| Formula | Space group | Theory | Formation energy [eV per atom] |
|---|---|---|---|
| TlCo2SbCl8 | C2/m, No. 12 | r2SCAN+U+rVV10 | -0.97 |
| Na2CeTiSe4 | P2/m, No. 10 | r2SCAN | -1.63 |
| K4NpO5 | P-1 | r2SCAN+U | -2.35 |
| C13H12N4O4 | P21, No. 4 | r2SCAN+rVV10 | -0.08 |
| Mn5As4 | Cmc21, No. 36 | r2SCAN | -0.42 |
| Ta3Ir4Al | P4/mmm | r2SCAN | -0.77 |
| LiPu4F10 | P-1, No. 2 | r2SCAN | -3.68 |
| La3Rh2 | R-3c, No. 167 | r2SCAN | -0.68 |
| Y2MgTe3 | R-3c | r2SCAN+rVV10 | -1.31 |
| WFe2P12 | Pbcn, No. 60 | r2SCAN | -0.34 |
| Hf2TiFe | Imm2 | r2SCAN | -0.04 |
| ScPtGaAl | Cmc21, No. 36 | r2SCAN | -1.00 |
| Na2RhH5 | Pnma, No. 62 | r2SCAN | -0.36 |
| Zr3Co2Pd | P4/mmm, No. 123 | r2SCAN | -0.41 |
| Au5InSb | P4/mmm | r2SCAN | -0.03 |
| Sc2MgSn2 | Cmc21, No. 36 | r2SCAN | -0.53 |
| Y2Au6In | C2/m, No. 12 | r2SCAN | -0.66 |
| PbMgCdCl6 | P-31c, No. 163 | r2SCAN+rVV10 | -1.68 |
| SmTbN2 | R-3m | r2SCAN | -1.84 |
| K2SnI2Cl2 | C2/m, No. 12 | r2SCAN+rVV10 | -1.49 |
| NaTlPaCl6 | P-31c | r2SCAN+rVV10 | -2.02 |
| Zr3P2 | Pnma, No. 62 | r2SCAN | -1.39 |
| ZnCoTeO6 | P-31c | r2SCAN+U | -1.19 |
| Rh2NiGe | Fm-3m, No. 225 | r2SCAN | -0.32 |